We ran HSE06 on a neutral vacancy on the scandium sublattice (next to 2 C and 1 N) in Sc4CNSe2 in P2/m (32-atom cell, from the pure elements) (remark: doubtful: it includes the strain energy of another functional's geometry) and found that its defect formation energy is 3.91 eV.